Calculated properties

| Crystal | Space group | Theory | Result |
|---|---|---|---|
| tetragonal Cr1 Mn2 V1 | P4/mmm, No. 123 | r²SCAN | energy of formation -0.14 eV per atom |
| orthorhombic Ga3 La4 Ru1 | Pmm2, No. 25 | r²SCAN | volume 26.6 Å³ per atom |
| La2NiAl7 | I41md | r²SCAN | energy of formation -0.53 eV per atom |
| monoclinic Ni2 Sb4 Sr3 | C2/m, No. 12 | r2SCAN+rVV10 | energy of formation -0.76 eV per atom |